Task: estimate the WC result for Ni3Al (space group Pmmn).
Answer: calculated bandgap energy 0.00 eV
Experimentally, Ni3Al (Cu3Au type, Pm-3m) has a band gap of 0 eV (a metal, no gap).

Task: estimate the r²SCAN result for tetragonal SrPdSi3(100) surface (space group #107) (d_slab = 4.3 Å).
Answer: mean nearest-neighbour distance 2.585 angstrom, z_max − z_min of the slab's atomic positions 2.528 angstrom and minimum atomic pair distance r_min 2.405 angstrom

Q: What does vdW-DF-C09 give for a neutral Mg vacancy in Mg6GaO8 (space group Fm-3m) (30-atom cell, from the pure elements) (remark: doubtful: it includes the strain energy of another functional's geometry)?
A: The formation energy is 9.23 eV.

Task: estimate the r2SCAN+rVV10 result for tetragonal Nb6NiCu(100) surface (space group #139) (d_slab = 4.6 Å).
Answer: work function 4.46 eV

Q: What does r2SCAN+D3(BJ) give for a neutral Sn-on-S antisite defect (site 4 of 7) in monoclinic Sn4S7Te (space group #6) (periodic cell with 24 atoms)?
A: The average outward breathing displacement of the defect's nearest neighbours is 0.062 angstrom and the max. displacement of host atoms is 0.677 angstrom.

Q: What does HSE give for WMo3Se3Te5 (space group P1)?
A: The calculated largest gap near E_F is 1.143 eV and the calculated HOMO-LUMO energy gap ΔE_HL is 1.143 eV.

Q: What does SevenNet-0 (machine-learned potential) give for orthorhombic ScTaCo2Bi2 (space group #31)?
A: The compression modulus is 116 GPa.

Q: What does HISS+SOC give for half-Heusler TiIrAs(110) surface (d_slab = 8.3 Å)?
A: The calculated bandgap energy is 0.60 eV.

Q: What does LDA give for tetragonal Mo3Cr (space group #123) (remark: doubtful: it includes the strain energy of another functional's geometry)?
A: The E_f is 0.08 eV atom⁻¹.

Task: estimate the HSE result for Hf incorporated on the Ta sublattice in tetragonal TiTa2 (space group #139) (sublattice concentration 1/18).
Answer: density of states N(E) averaged over approximately E_F ± 0.4 eV 1.210 states/eV per atom

Q: What does HSE give for rhombohedral MgLa2VO6(11-20) surface (space group #148) (d_slab = 8.3 Å) (remark: doubtful: the result may have an error that comes from the set-up or the analysis)?
A: The largest single-site spin moment (m_max) is 0.810 μ_B.

Task: estimate the DSH result for Ga2BN2P (space group Imm2).
Answer: calculated bandgap energy 2.28 eV